Formula & Symmetry & Theory & Energy above competing phases [meV/atom] \\
\hline
Ni$_{3}$SnO$_{5}$ & P-1, No. 2 & r2SCAN+U+rVV10 & 38 \\